- orthorhombic FeIr5 (Cmmm, #65), +2.4% axial strain along [100] at fixed cross-section: r²SCAN average DOS within approximately ±0.4 eV of the Fermi level 0.916 states/eV per atom, highest Γ-point phonon frequency of the simulation cell 209.9 cm-1, largest local spin magnetic moment μ_spin 3.301 μB, E_strained − E_unstrained 12.30 meV per atom, uniaxial stress σ (positive in tension) 11.51 GPa
- cubic SnSTe (F-43m, #216): PBEsol average DOS within approximately ±0.4 eV of the Fermi level 0.353 states/eV per atom
- monoclinic ordered TiTa0.5Nb0.5Cu4 (C2/m, #12): HSE06 average DOS within approximately ±0.4 eV of the Fermi level 0.335 states/eV per atom, highest Γ-point phonon frequency of the simulation cell 295.2 cm-1, ΔE_mix vs. Immm TiNbCu4 and Immm TiTaCu4 0.315 meV per atom
- tetragonal Zr3Se2 (I4/mmm, #139): rVV10 average DOS within approximately ±0.4 eV of the Fermi level 0.587 states/eV per atom
- tetragonal Zr2CO (P4/mmm, #123): r²SCAN average DOS within approximately ±0.4 eV of the Fermi level 0.347 states/eV per atom, highest Γ-point phonon frequency of the simulation cell 541.3 cm-1
- trigonal Ba3CaRu2O9 (P-3m1, #164): v2-sregTM average DOS within approximately ±0.4 eV of the Fermi level 0.632 states/eV per atom
- hexagonal CdB2 (P6/mmm, #191): HSE06 average DOS within approximately ±0.4 eV of the Fermi level 0.176 states/eV per atom
- orthorhombic Cu2Si2S3O3 (Pmm2, #25): rVV10 average DOS within approximately ±0.4 eV of the Fermi level 0.350 states/eV per atom, near-EF spin polarization -5.53 %, highest Γ-point phonon frequency of the simulation cell 870.7 cm-1, largest local spin magnetic moment μ_spin 0.063 μB
- tetragonal Ti3Nb3C4N2 (P4mm, #99): LDA average DOS within approximately ±0.4 eV of the Fermi level 0.387 states/eV per atom
- Pt2Cu2AsPS4 (Cm): r2SCAN+SOC average DOS within approximately ±0.4 eV of the Fermi level 0.138 states/eV per atom
- tetragonal ordered PdNi2Zn0.5Cd2.5 (I4/mmm, #139), P = 1.5 GPa: LDA (VWN) average DOS within approximately ±0.4 eV of the Fermi level 0.423 states/eV per atom
- tetragonal ScTaAu8 (P4/m, #83): SG4 average DOS within approximately ±0.4 eV of the Fermi level 0.377 states/eV per atom, highest Γ-point phonon frequency of the simulation cell 233.5 cm-1